CuNbO<sub>3</sub>F in P-1; r2SCAN; ΔE to next VB (same spin): 0.16 eV